DFT results

[r2SCAN+rVV10] Sr3Cu2Si4 (P-62m): field gradient Vzz at Cu = 6.62 10²¹ V/m², asymmetry η of the gradient at Cu = 0.00, quadrupole resonance frequency of ⁶³Cu = 17.60 MHz, quadrupole coupling of ⁶³Cu = 35.21 MHz
[r2SCAN+rVV10] Ba2CuP2 (C2/m): field gradient Vzz at Cu = -9.10 10²¹ V/m², asymmetry η of the gradient at Cu = 0.11, quadrupole resonance frequency of ⁶³Cu = 24.26 MHz, quadrupole coupling of ⁶³Cu = 48.42 MHz
[r2SCAN+rVV10] RbCu3S2 (P-3m1): field gradient Vzz at Cu = -8.48 10²¹ V/m², asymmetry η of the gradient at Cu = 0.02, quadrupole resonance frequency of ⁶³Cu = 22.55 MHz, quadrupole coupling of ⁶³Cu = 45.09 MHz
[r2SCAN+rVV10] Cu2TiTe3 (C2/m): field gradient Vzz at Cu = 2.95 10²¹ V/m², asymmetry η of the gradient at Cu = 0.17, quadrupole resonance frequency of ⁶³Cu = 7.88 MHz, quadrupole coupling of ⁶³Cu = 15.69 MHz